compound; space group; method; remark; result
P63/mmc La(0001) on P-1 Fe3Al2Si3(001); -; r2SCAN+rVV10; -; "d_min (film–substrate) 2.64 Å; interfacial dipole -1.17 eV"
Fm-3m Cs2PbCl6(111) on R-3m Bi2Te3(0001); -; r2SCAN+rVV10; -; "work of interfacial separation 0.200 J/m^2; d_min (film–substrate) 3.75 Å; interfacial dipole 0.317 eV"
SnS2 (0001) covered by RbSmO2 (0001); -; r2SCAN+rVV10; -; "work of interfacial separation 0.418 J/m^2; d_min (film–substrate) 3.55 Å; interfacial dipole -3.55 eV"
film of TiN (100) on La2O2Se (0001); -; r2SCAN+rVV10 with HSE06 band edges; this method failed a lab check: a barrier's change between two metals on one substrate; "electron Schottky barrier 0.624 eV; hole Schottky barrier 2.64 eV"
R-3 YI3(0001) on C2/c MgGeO3(110); -; r2SCAN+rVV10 with HSE06 band edges; -; "valence band offset E_v(film) − E_v(substrate) 1.14 eV; conduction band offset E_c(film) − E_c(substrate) -0.0650 eV"
P63/mmc Be(10-11) on I4/mmm Ca4As2O(101), fit 3; -; r2SCAN+rVV10; -; "d_min (film–substrate) 2.38 Å; interfacial dipole 3.14 eV"
MgWRh2; P4/mmm; r²SCAN; -; "mass density 11.65 g cm⁻³; E_hull (compound itself excluded from the hull) 51 meV atom⁻¹; cohesive energy 5.47 eV atom⁻¹; total density of states (TDOS) at E_F 0.55 per eV per atom"
Re on Ga2AsSb(001); -; r2SCAN with HSE06 band edges; "this method failed a lab check: a barrier's change between two contacts on one III–V crystal; this method failed a lab check: a barrier's change between two nitrides or other such compounds on Si or Ge"; "electron Schottky barrier 0.131 eV; hole Schottky barrier 0.280 eV"
K2O (111) covered by Li2S (111); -; r2SCAN+rVV10; -; "work of interfacial separation 0.548 J/m^2; d_min (film–substrate) 1.78 Å; interfacial dipole 0.980 eV"
P2/c ZnWO4(010) on R-3m NaHF2(01-12); -; r2SCAN+rVV10 with HSE06 band edges; -; "valence band offset E_v(film) − E_v(substrate) 2.24 eV; conduction band offset E_c(film) − E_c(substrate) -2.83 eV"
CaO (100) covered by V (100); -; r2SCAN+rVV10; -; "d_min (film–substrate) 2.07 Å; interfacial dipole 2.89 eV"
Nb3B4 (101) covered by In (001); -; r2SCAN+rVV10; -; "work of interfacial separation 2.43 J/m^2; d_min (film–substrate) 2.46 Å; contact potential -0.0707 eV"
Mg2Si (111) covered by Xe (111); -; r2SCAN+rVV10; -; "work of interfacial separation 0.153 J/m^2; d_min (film–substrate) 3.42 Å; interfacial dipole -0.799 eV"
ZrCuSiP; #129; r²SCAN; -; V/N 15.2 Å³/atom
MoSe2 (0001) covered by cubic CdSe (110), coincidence cell 2; -; r2SCAN+rVV10 with HSE06 band edges; -; "valence band offset E_v(film) − E_v(substrate) -0.671 eV; conduction band offset E_c(film) − E_c(substrate) -0.682 eV"
Ca2Ta2O7 (100) covered by VIr3 (100); -; r2SCAN+rVV10; -; "d_min (film–substrate) 1.76 Å; interfacial dipole -0.0467 eV"